First-principles data

## Sr4NiSn8 (Pmm2), tin-119 Mössbauer spectra
r²SCAN results
average Mössbauer isomer shift (IS) referenced to CaSnO3 or SnO2: 2.32 mm/s

## ordered SnSe0.5S0.5 (Pmc2_1), tin-119 Mössbauer spectra
r2SCAN+rVV10 results
average Mössbauer isomer shift (IS) referenced to CaSnO3 or SnO2: 3.28 mm/s

## Ba3Sr4Sn4 (Immm), tin-119 Mössbauer spectra
r²SCAN results
average Mössbauer isomer shift (IS) referenced to CaSnO3 or SnO2: 1.90 mm/s

## Tl4Sn5Sb8Se24 (C2/m), tin-119 Mössbauer spectra
r2SCAN+rVV10 results
average Mössbauer isomer shift (IS) referenced to CaSnO3 or SnO2: 1.50 mm/s

## Ti2Sn3O10 (Cmm2), 119Sn Mössbauer spectrum
r²SCAN results
average Mössbauer isomer shift (IS) referenced to CaSnO3 or SnO2: 0.06 mm/s

## Yb5Sn3 (I4/mcm), tin-119 Mössbauer spectra
r²SCAN results
average Mössbauer isomer shift (IS) referenced to CaSnO3 or SnO2: 1.81 mm/s

## La4CoSn8 (Pmm2), tin-119 Mössbauer spectra
r²SCAN results
average Mössbauer isomer shift (IS) referenced to CaSnO3 or SnO2: 2.11 mm/s

## ordered SrMg0.5Zn1.5Sn2 (P-4m2), tin-119 Mössbauer spectra
r²SCAN results
average Mössbauer isomer shift (IS) referenced to CaSnO3 or SnO2: 2.02 mm/s

## Sn2SiS4 (P2_1/c), tin-119 Mössbauer spectra
r2SCAN+rVV10 results
average Mössbauer isomer shift (IS) referenced to CaSnO3 or SnO2: 3.61 mm/s

## Pd2AuSn4 (R-3m), tin-119 Mössbauer spectra
r²SCAN results
average Mössbauer isomer shift (IS) referenced to CaSnO3 or SnO2: 2.17 mm/s

## ordered Cs1.5Rb0.5CdSn (Pm), tin-119 Mössbauer spectra
r²SCAN results
average Mössbauer isomer shift (IS) referenced to CaSnO3 or SnO2: 2.08 mm/s

## Ba2MgRh4Sn3 (P-4m2), tin-119 Mössbauer spectra
r²SCAN results
average Mössbauer isomer shift (IS) referenced to CaSnO3 or SnO2: 1.79 mm/s

## Ni2AuSn4 (R-3m), tin-119 Mössbauer spectra
r²SCAN results
average Mössbauer isomer shift (IS) referenced to CaSnO3 or SnO2: 1.92 mm/s

## FeCoSn2 (P2/m), tin-119 Mössbauer spectra
r²SCAN results
average Mössbauer isomer shift (IS) referenced to CaSnO3 or SnO2: 1.81 mm/s

## CaCu3Sn2 (C2/m), 119Sn Mössbauer spectrum
r²SCAN results
average Mössbauer isomer shift (IS) referenced to CaSnO3 or SnO2: 1.83 mm/s

## SrCuSn2 (Cmcm), tin-119 Mössbauer spectra
r²SCAN results
average Mössbauer isomer shift (IS) referenced to CaSnO3 or SnO2: 1.99 mm/s

## Ce5Sn3 (I4/mcm), tin-119 Mössbauer spectra
r²SCAN results
average Mössbauer isomer shift (IS) referenced to CaSnO3 or SnO2: 1.85 mm/s

## Sr3Ag2Sn4 (C2/m), tin-119 Mössbauer spectra
r²SCAN results
average Mössbauer isomer shift (IS) referenced to CaSnO3 or SnO2: 2.04 mm/s

## Ba3ZnSn3 (C2/m), 119Sn Mössbauer spectrum
r²SCAN results
average Mössbauer isomer shift (IS) referenced to CaSnO3 or SnO2: 2.03 mm/s

## Ti3VSn2N2 (P3m1), tin-119 Mössbauer spectra
r²SCAN results
average Mössbauer isomer shift (IS) referenced to CaSnO3 or SnO2: 2.02 mm/s

## Y2Sn3 (P4/m), tin-119 Mössbauer spectra
r²SCAN results
average Mössbauer isomer shift (IS) referenced to CaSnO3 or SnO2: 2.18 mm/s

## K3SnBr6 (R-3), tin-119 Mössbauer spectra
r2SCAN+rVV10 results
average Mössbauer isomer shift (IS) referenced to CaSnO3 or SnO2: 2.65 mm/s

## YVPt2Sn2 (Pmn21), 119Sn Mössbauer spectrum
r²SCAN results
average Mössbauer isomer shift (IS) referenced to CaSnO3 or SnO2: 1.58 mm/s

## Ba2Au4InSn3 (P-4m2), tin-119 Mössbauer spectra
r²SCAN results
average Mössbauer isomer shift (IS) referenced to CaSnO3 or SnO2: 2.02 mm/s